DFT results

crystal; case; theory; remark; mean pre-modification ICOHP of the unbroken back bonds to O for a lifted surface La atom that binds 2 added Br [eV]; post-modification average ICOHP of the intact back-bonds to O from a raised surface La coordinated to 2 added Br [eV]
reconstructed hydroxylated hexagonal La2O3(0001) (OH-terminated) with 7.5 OH/nm² replaced by Br; 1.20 nm² surface cell; r2SCAN+rVV10; "a rebuilt layer, which a real surface needn't reach; from a provisional projection"; -3.43; -4.06